Computed values

r²SCAN with HSE06 band edges gives a Si_Al center in TiFeRhAl in F-43m a (+/0) donor level above the valence band of 1.29 eV and a (+/0) donor level below the conduction band of 0.00 eV.
r²SCAN on a learned potential's paths gives La diffusing interstitially in tetragonal LaVO4 in I41/amd (ion charge: 3, path: the easiest that leads in all three directions) a 3D migration barrier of 0.45 eV.
r²SCAN with HSE06 band edges gives an Al_Ru center in Ru3Al2Si3 in P-1 (Wyckoff position 2i (0.37, 0.03, 0.23), at the chemical potential limit that most favours the defect) (remark: further charges may be stable) a formation energy in the +1 charge state with the Fermi level at the valence band maximum of 1.93 eV and a formation energy in the 0 charge state with the Fermi level at the valence band maximum of 2.38 eV.
r²SCAN predicts that LaPt2In7(1 0 1) in I4/mmm (terminated by In over Pt and, on the other side, terminated by In over In and In) has a mean E_surf of 0.86 J/m2 and an average tensile surface stress (τ_11 + τ_22)/2 of 0.8 N/m.
r²SCAN gives the (10-12) surface of GdZnIn in P63/mmc (ending in ZnIn over 2 Gd) a mean of the two principal surface stresses (tension positive) of 0.5 N/m.
r²SCAN predicts that NbRhSi(0 0 1) in Pnma (terminated by Rh over Si) has a work function φ of 4.28 eV.
r²SCAN with HSE06 band edges gives a La_Sr center in Sr3Sc2O6 in I4/mmm (Wyckoff position 2a at (0, 0, 0), chemical potentials most favourable to the defect) (remark: further charges may be stable) a defect formation enthalpy with the Fermi energy at midgap of -1.78 eV.
r²SCAN+U predicts that paraelectric hexagonal YMnO3 in P63/mmc has an E_f of -3.02 eV per atom.